Simulation summary

Compound, Symmetry, Case, Functional, Average distance between the defect O atom and 3 neighboring Si atoms [Å], net μ_spin [μB]
4H-silicon carbide, #186, "Sc_Si–O_i complex, 4H host, defect with charge -3 and Cs point-group symmetry", r²SCAN, 1.772, 0